Computed values

DFT-r2SCAN run on tetragonal Nb3Si2 (101) surface [#127], t_film = 6.2 Å finished: density of electronic states g(E) within roughly 0.2 eV on either side of the Fermi level = 0.645 states/eV per atom
DFT-HSE06 run on LaFe2Si, (11-20) film, about 8 Å thick (on the ordered crystal's own axes) finished: density of electronic states g(E) within roughly 0.2 eV on either side of the Fermi level = 0.426 states/eV per atom, electron spin polarization in an energy window around EF = -45.09 %, highest spin magnetic moment among all atomic sites = 2.777 μ_B